Calculated properties

We ran PBEsol on r2SCAN geometries on interstitial rhenium diffusion in hexagonal ZrB₂ (No. 191) (remark: not checked against measurements; may not be converged with the cell's size) and found that its solution energy at the highest saddle (against bulk Re) is 13.86 eV.
When the Oᵢ-Y(Al) complex in corundum (Al₂O₃) (charge -1, spin 1/2, about C1 symmetry, nucleus: Al with 7 O at 1.85 to 2.13 Å, 2.0 Å from the atom with the most spin) is calculated with PBEsol on HSE06 geometries (remark: this charge is never the stable one), the quadrupole coupling eQVzz/h of ²⁷Al is 2.75 MHz and the net spin on the atom (in its Voronoi cell) is -0.004 electrons.
We ran RPBE//r2SCAN+rVV10 on the etch reaction PbF2(s) + CO(g) → PbF2(CO)(g) of bulk crystalline PbF₂ (Fm-3m) (remark: only r2SCAN+rVV10 has a lab check's verdict) and found that its overall reaction energy per atom removed is 1.35 eV.
When Zr on Al's site next to a vacancy of N in wurtzite AlN (P63mc) (charge -1, spin 1/2, about Cs symmetry, nucleus: N with 4 Al at 1.87 to 1.95 Å, 3.52 Å from the atom with the most spin, mean of 2 alike) is calculated with DFT-HSE06, the isotropic ¹⁴N hyperfine coupling a is 24.1 MHz, the axial ¹⁴N hyperfine coupling b (A∥ = a + 2b) is 2.45 MHz, the net spin on the atom (in its Voronoi cell) is 0.059 electrons, the net s spin on the atom (in its PAW sphere) is 0.008 electrons and the net p spin on the atom (in its PAW sphere) is 0.032 electrons.
When the V(Zn)-Cl(S) complex in sphalerite (ZnS) (charge -1, atom: Zn with 3 S at 2.30 to 2.32 Å and 1 Cl at 2.44 Å, 2.4 Å from the defect) is calculated with PBEsol ΔSCF on r2SCAN geometries (remark: such values missed their lab check, which had only other elements), the core-level Zn 2p binding-energy shift (relative to the perfect crystal) is 0.00 eV.
We ran PBEsol (partly with r2SCAN force constants) + T-matrix and Boltzmann transport on the point defect Pb(C) in beta-SiC (defect conc. 1E20/cm3, q = +3, 3 unpaired e⁻, excl. free-carrier scattering) (remark: the same calculation in r2SCAN missed its lab check on dopants that give free carriers; the defect's scattering is probably a little low; leaves out scattering by the defect's spin or reorientation; from a small supercell, whose images affect the defect strongly) and found that its reduction of the lattice thermal conductivity at 300 K is 71 % and its added thermal resistivity at 300 K is 5.1 m K/kW.
When the reaction O-Hf(NEtMe)3* + H2O → O-Hf(NEtMe)2(OH)* + HNEtMe (co-reactant's ligand exchange; following O-H* + Hf(NEtMe)4 → O-Hf(NEtMe)3* + HNEtMe; the grafted Hf is bonded to two O and one OH of the surface) on amorphous HfO2 with 6.7 OH per nm² (1.19 nm² cell) is calculated with RPBE//r2SCAN+rVV10 (remark: not checked against measurements; one patch of a glass that a learned potential made; the reference surface relaxed to a lower form), the adsorption energy before reaction (negative if bound) is -0.29 eV, the reaction energy (from the separated reactants to the separated products) is -1.50 eV, the reaction energy (from the separated reactants to the separated products, at the best site found) is -1.36 eV, the reaction energy (from the separated reactants to the adsorbed products, before desorption) is -0.40 eV and the desorption energy of the gaseous product is -1.10 eV.
When the formation of SiH₂I* and I* from SiH₂I₂* on the Ni/Si-terminated NiSi(111) slab with CO preadsorbed at a surface density of 8.6 nm⁻² (lateral cell area: 1.16 nm²) is calculated with harmonic transition-state theory on rev-vdW-DF2 (remark: this method missed its lab check on clean surfaces' barriers; the surface itself rearranges; the layer rearranges into a higher form than its reference, and a lower one may exist), the log10 of the backward rate constant in s⁻¹ (300 °C, per site at unit coverages) is -7.9.
When an ordered monolayer of the amine C4H11N (R-NH2 → RNH2*, R = butyl) on clean Ag(111) (2-molecule cell, 3.97 molecules/nm²) is calculated with r2SCAN+rVV10 on rev-vdW-DF2 geometries (remark: not checked against measurements; not every molecule is bonded to the surface), the reaction energy per molecule (from the uncoated surface and the gas, negative if favourable) is -0.91 eV.
When an O atom (bonded to 2 In, 1 Ga and 1 Zn; 2.31 Å from the defect) at interstitial H (charge -1; as a hydroxyl; nearest metals Zn at 2.4 Å, Zn at 2.4 Å, In at 2.6 Å, In at 2.7 Å and Ga at 3.1 Å) in amorphous In-Ga-Zn oxide (In:Ga:Zn = 5:1:6) is calculated with LAK on r2SCAN geometries (remark: such values missed their lab check; a learned potential made the glass; it may ionize in a larger cell; metals trap two of the electrons, and in HSE06 such forms are almost never as stable as charge +1), the quadrupole coupling C_Q of ¹⁷O is -2.40 MHz.
When the P(N)-Mn(Ga) complex in wurtzite GaN (q = +2, C3v) is calculated with RPBE at r2SCAN's lattice, the bond length P-Mn (at the defect) is 2.127 Å.
When MoF₆ on Si-terminated tetragonal MoSi₂(112) with 3.2 N(CH₃)₂ nm⁻² preadsorbed (lateral cell area: 1.24 nm²) is calculated with optB88-vdW//rev-vdW-DF2 (remark: the same calculation in rev-vdW-DF2 missed its lab check on clean surfaces), the adsorption energy (negative if bound) is -2.86 eV.
When H₂O on Ru(0001) in the presence of preadsorbed Cp (1.9 × 10¹⁴ cm⁻²) (lateral cell area: 1.59 nm²) is calculated with rev-vdW-DF2 (remark: this method missed its lab check on clean surfaces), the adsorption energy (negative if bound) is -0.51 eV.
When the SiH₂Cl₂* → SiH₂Cl* + Cl* step on NiSi₂(111) with Si termination and 8.7 Cl per nm² preadsorbed (lateral cell area: 1.15 nm²) is calculated with RPBE//rev-vdW-DF2 (remark: not checked against measurements; the surface itself rearranges; the layer rearranges into a higher form than its reference, and a lower one may exist), the reaction energy (each species adsorbed separately) is 3.29 eV.
When an O atom (bonded to C, and to La of the surface; accepting an H bond from O) of intact adsorbed HCOOH on hydroxylated hexagonal La₂O₃(0001) with a surface OH concentration of 10.0 × 10¹⁴ cm⁻² (θ = 0.83 nm⁻²) is calculated with HSE06 ΔSCF on r2SCAN+rVV10 geometries (remark: its lab check passed, but had no case like this; one of several forms of this termination; the surface is metastable, as it has a lower form; the substrate's O line converged slowly; at best metastable, as a reacted form is lower; a bond of the surface opens; a little less sure, as it converged slowly), the core-level O 1s binding-energy shift (relative to the substrate's own line) is 2.37 eV.
When gaseous Sb(vinyl)Cl2 (name: dichloro(vinyl)antimony) is calculated with binary-encounter-Bethe (BEB) theory on G0W0 levels//ωB97X-D3(BJ) (remark: not checked against measurements), the total electron-impact ionization cross section at 10 eV is 0.0135 Å², the total electron-impact ionization cross section at 12 eV is 0.619 Å², the total electron-impact ionization cross section at 15 eV is 2.98 Å², the total electron-impact ionization cross section at 20 eV is 6.98 Å², the total electron-impact ionization cross section at 30 eV is 12.3 Å² and the total electron-impact ionization cross section at 50 eV is 16.1 Å².
We ran r2SCAN+rVV10 on the reaction Si-O + HCl → Si-Cl + H-O of one molecule with one Si-O bond in amorphous SiO2 of ordinary density, built by bond switching (at one 1.61 Å bond picked as typical, with the attacked Si bonded to 4 O, and the leaving O to 2 Si at an angle of 146° to the bond) (remark: the glass is a bond-switching model) and found that its zero-point correction to the energy of the molecule beside the bond before it reacts (relative to the free gas and the empty glass) is 0.09 eV.
When clean Ta(110) (A = 0.92 nm² per surface cell) is calculated with rev-vdW-DF2//r2SCAN+rVV10, the work function is 4.93 eV.
When MgZnO₂:Sn (Pmc2₁, No. 26) with Sn substituting for 3.12% of the Zn (6.6×10²⁰ cm⁻³) (ordered alloy, neutral dopants in a periodic supercell, undoped r2SCAN lattice parameters, without SOC) is calculated with TASK on r2SCAN geometries (remark: not checked against measurements), the calculated mean energy of the impurity band in the gap (above the valence band edge) is 2.11 eV, the calculated bottom of the impurity band in the gap (above the valence band edge) is 2.04 eV, the calculated top of the impurity band in the gap (above the valence band edge) is 2.13 eV, the filling of the impurity band in the gap is 100 %, the share on Sn of the impurity band in the gap is 28 % and the share on Sn's neighbors of the impurity band in the gap is 57 %.
When the reaction OH* + H2S → SH* + H2O (surface group's replacement) on OH-covered a-InGaZnO₄ with 6.9 OH sites per nm² (lateral cell size 1.16 nm²) is calculated with HSE06-D3(BJ)//r2SCAN+rVV10 (remark: not checked against measurements; a higher saddle may lie on the way; one patch of a glass that a learned potential made; other bonds change too; the saddle covers only a later part of the step), the activation barrier (largest rise from a minimum to a saddle) is 0.36 eV, the transition-state energy (relative to the separated reactants) is -0.41 eV and the overall barrier (largest rise from any state to a later one, desorption included) is 0.94 eV.
When an O atom (bonded to 2 In and 2 Zn; 3.06 Å from the defect) at interstitial H (charge +1; as a hydroxyl; nearest metals Zn at 2.3 Å, Zn at 2.4 Å, In at 2.5 Å, In at 2.7 Å and Zn at 2.9 Å) in amorphous In-Zn oxide (In:Zn = 1:5) is calculated with DFT-r2SCAN (remark: not checked against measurements; a learned potential made the glass; without the cell's charged background, about 0.2 eV higher per unit of positive charge; with the core hole its sign may differ), the initial-state O 1s binding-energy shift (relative to its element's mean in the defect-free film) is 0.14 eV and the initial-state O 1s binding-energy shift (relative to the same atom without the defect) is -0.02 eV.
We ran DFT-HSE06 on a Ge vacancy near the interface of SiO2 on Si0.5Ge0.5(001) strained to Si (6.4 Å into the Si0.5Ge0.5 from interface 1, at a site bonded to 2 Ge + 2 Si) (remark: one site in one model) and found that its net spin moment (charge state 0) is 0.00 μB and its shortest distance across the vacancy, Si-Ge (charge state 0) is 2.79 Å.
When wz-Al₀.₆₇Sc₀.₃₃N:Ca,Hf with 8.33% Ca and 8.33% Hf as percentages of all cation sites (stress-free, single Al₂₄Sc₁₆Hf₄Ca₄N₄₈ special quasirandom structure, lowest-barrier path found without constraints for polarization reversal in 48 formula units) is calculated with DFT-r2SCAN (remark: not checked against measurements), the switching barrier is 43.0 meV per formula unit.
We ran rev-vdW-DF2 on the reaction Al(CH₃CH(CH₂)CH₃)3* + CuCl* → Al(CH₃CH(CH₂)CH₃)3Cl* + Cu* on Al/Cu-terminated θ-CuAl₂(101) (remark: this method missed its lab check; only an estimate, as no saddle converged) and found that its activation barrier from the separately adsorbed reactants is 0.51 eV.
When a Zn atom (bonded to 5 O at 1.90 to 2.44 Å) in amorphous indium zinc oxide with an atomic In:Zn ratio of 1:2 (defect-free quenched configuration #7) is calculated with DFT-r2SCAN (remark: such values missed their lab check; a learned potential made the glass), the quadrupole coupling C_Q of ⁶⁷Zn is -14.4 MHz and the field-gradient asymmetry η is 0.73.
When an O atom (bonded to 3 In and 1 Zn; 3.86 Å from the defect) at an O vacancy with one H 2.3 Å away (charge -1; as H on metal; the missing O was bonded to 1 In and 3 Zn; the metals nearest to the vacant site are In at 1.9 Å, Zn at 2.0 Å, Zn at 2.2 Å, Zn at 2.2 Å and In at 3.0 Å) in amorphous indium zinc oxide with an atomic In:Zn ratio of 1:1 is calculated with HSE06 on r2SCAN geometries (remark: such values missed their lab check; a learned potential made the glass; it may ionize in a larger cell; metals trap two of the electrons, and in HSE06 such forms are almost never as stable as charge +1), the quadrupole coupling C_Q of ¹⁷O is -3.41 MHz.
We ran HSE06 on r2SCAN geometries on an O atom (bonded to 2 Ga and 1 Zn; 3.54 Å from the defect) at an O vacancy with one H 2.2 Å away (charge -1; as H on metal; the missing O was bonded to 2 Ga and 1 Zn; the metals nearest to the vacant site are Ga at 1.6 Å, Zn at 1.7 Å, Ga at 2.7 Å, Zn at 3.1 Å and Zn at 3.2 Å) in amorphous In-Ga-Zn oxide (In:Ga:Zn = 1:1:2) (remark: such values missed their lab check; a learned potential made the glass; metals trap two of the electrons, and in HSE06 such forms are almost never as stable as charge +1; includes a lasting rearrangement of the glass) and found that its quadrupole coupling C_Q of ¹⁷O is 5.38 MHz.
We ran PBEsol + Landauer transport on Mg at the fcc Al Σ13(510)[001] STGB (taking the place of aluminum atoms, 2.46 solute atoms per square nanometre) (remark: the same calculation in r2SCAN missed its lab check on pure metals' clean boundaries; may not be converged) and found that its specific resistance added to the clean boundary's is 0.026 fΩ m², its specific resistance is 0.293 fΩ m², its mean electron reflection probability is 31.0 % and its Landauer conductance per area is 1.056 ×10¹⁵ S/m².
When an O atom (bonded to 4 Zn; 2.56 Å from the defect) at an O vacancy holding two H (charge 0; as two H on metals; the missing O was bonded to 1 Ga and 3 Zn; nearest metals Ga at 1.6 Å, Zn at 2.1 Å, Zn at 2.2 Å, Zn at 3.0 Å and Zn at 3.5 Å) in amorphous gallium zinc oxide with an atomic Ga:Zn ratio of 1:5 is calculated with DFT-r2SCAN (remark: such values missed their lab check; a learned potential made the glass; includes a lasting rearrangement of the glass), the quadrupole coupling C_Q of ¹⁷O is -2.18 MHz and the field-gradient asymmetry η is 0.67.
When the point defect Ptᵢ in ferroelectric LiNbO₃ (No. 161) is calculated with r2SCAN with HSE06 band edges (remark: a lower state may be missing; the guest may have taken a host atom's site), the zero phonon line (hole capture at charge 0) is 2.93 eV, the relaxation energy (hole capture at charge 0) is 1.05 eV, the mean phonon energy (hole capture at charge 0) is 48 meV, the lower bound on the Huang Rhys factor (hole capture at charge 0) is 21.9, the classical barrier to nonradiative capture (hole capture at charge 0) is 0.85 eV and the emission width at 300 K (hole capture at charge 0) is 0.62 eV.
We ran PBEsol on r2SCAN+rVV10 geometries on a short-circuited metal-insulator-metal stack (metal: Al(111), insulator: wurtzite Al₀.₈₆Sc₀.₁₄N(0001)) (thickness 8 cation planes, cation-ordered alloy (zigzag chains of the less abundant cation), fcc-Al strained in plane to the ferroelectric, atomically sharp interfaces, monodomain) (remark: the same calculation in r2SCAN+rVV10 missed its lab check; an electrode reconstructed; includes any change in the interface's bonding) and found that its change in the electron barrier on polarization switching (pointing away from the electrode minus toward it) is -0.22 eV.
We ran RPBE//rev-vdW-DF2 on the reaction H2* → 2 H* on Al-terminated RuAl(100) precovered with 3.7 N(CH3)2 per nm² (lateral cell area: 1.07 nm²) (remark: the layer has a lower arrangement that the search missed; counts from the reactant's rearranged layer) and found that its reverse activation barrier from the separately adsorbed products is 1.25 eV, its energy of the transition state relative to the gas-phase reactant is 1.14 eV and its energy of the transition state less that on the clean surface, both relative to the gas is 0.15 eV.